First-principles data

With PBEsol, we obtain for Zr3Se4 in Cmmm (wavelength: 633, thickness: 10) a chroma √(a*² + b*²) of 9, a flat-surface absorptance averaged over the solar spectrum of 45 %, a luminous transmittance T_lum at a film thickness of 10 nm of 53 % and a hyperbolic bandwidth of 0.00 eV.
With r2SCAN, we obtain for NaTl2Sn in I4/mmm an E_compound − E_competing phases of 42 meV atom⁻¹ and a total DOS at the Fermi energy of 0.40 per eV per atom.
Calculations on NaNbO2 in P6_3/mmc (temperature: 300, bands: hse06, carriers: holes, doping: 19) with strained cells' stresses (r2SCAN) yield a longitudinal (P-wave) modulus fed into AMSET of 312 GPa.
With DD-r2SCANH with spin-orbit coupling, we obtain for NaZr2(PO4)3 (NZP) in R-3c an excess of the smallest direct bandgap over the fundamental bandgap at the DD-r2SCANH level of 0.00 eV.
Calculations on tetragonal zirconium trialuminide with r2SCAN, from the optical spectrum yield a free-carrier plasma frequency ω_p of 4.44 eV.
Calculations on MnCl3 (manganese trichloride) in R-3c with HSE06 yield a computed band gap of 0.35 eV.
With r2SCAN, we obtain for Li2PdTe in Fm-3m a cell volume per atom of 16.5 Å^3/atom.
Calculations on Pb3SnS4 in Pm with r2SCAN+rVV10 yield a total magnetic moment per atom of 0.00 μ_B/atom.
Calculations on HgNb2O6 in C2/m with r2SCAN yield a cell volume per atom of 13.6 Å^3/atom.
Calculations on LaBi3 in Pm-3m with r2SCAN yield a r2SCAN plasma frequency of 6.52 eV, an electrical resistivity of a square nanowire 8 nm wide at room temperature (r2SCAN) of 49.5 μΩ-cm, a r2SCAN electron-phonon resistivity at 77 K in the Ziman approximation of 8.38 μΩ-cm, a temperature coefficient of the phonon-limited resistivity at room temperature in r2SCAN of 0.34 % per K, a Drude relaxation time at room temperature (r2SCAN) of 3.3 fs and a resistivity anisotropy ρ_max/ρ_min (r2SCAN) of 1.
Calculations on Al2TeO6 in P-31m with HSE06 yield a total magnetic moment per atom of 0.00 μ_B/atom.
With r2SCAN, we obtain for FeB-type lanthanum monosilicide a minimum plasma frequency over all directions of 2.47 eV, a ħω_p (largest principal component) of 3.58 eV, an rms electron velocity at the Fermi level of 3.33 10⁵ m/s, a ρλ product of 19.5 10⁻¹⁶ Ω m², a resistivity × electron MFP, best axis of 14.2 10⁻¹⁶ Ω m² and a (ρλ)_max (worst axis) of 29.0 10⁻¹⁶ Ω m².
With r2SCAN, we obtain for La2Ir3Ge4 in Cmcm a cell volume per atom of 19.6 Å^3/atom.
Calculations on KMgPO4 (potassium magnesium phosphate) in Pna2_1 with HSE06 yield a computed band gap of 6.49 eV.
With HSE06, we obtain for Li3NbO4 in Pmmn a computed direct band gap of 5.26 eV and a mass per unit volume of 3.53 g/cm3.
With r2SCAN, we obtain for wurtzite-derived orthorhombic zinc tin nitride in Pna2_1 a formation energy from the elements of -0.09 eV per atom.
With r2SCAN, static, by perturbation theory, we obtain for Cs2Se (caesium selenide) in Fdd2 a maximum co-polarised NLO coefficient d in the static limit of 2.54 pm/V and a static powder d_eff of 2.19 pm/V.
Calculations on Li2PtGe in F-43m with r2SCAN yield a cell volume per atom of 13.5 Å^3/atom.
Calculations on Cs2LaI3Br2 in Cmcm with r2SCAN yield a formation energy from the elements of -1.89 eV per atom.
With r2SCAN+rVV10, we obtain for KTlWO4 in Pnma a formation energy from the elements of -2.08 eV per atom.
Calculations on CdAlCl4 in P-1 with r2SCAN+D4 yield a computed band gap of 3.36 eV.
Calculations on LiTlO2 in I4_1/amd with HSE06 yield a computed band gap of 1.24 eV.
With r2SCAN+rVV10, we obtain for Ba2ZnSe3 in Cmc21 a formation energy from the elements of -1.84 eV per atom.
With r2SCAN+rVV10, we obtain for TlAlSe2 in I4/mcm (remark: without LO-TO splitting) a highest Γ-point phonon frequency of 407 cm^-1.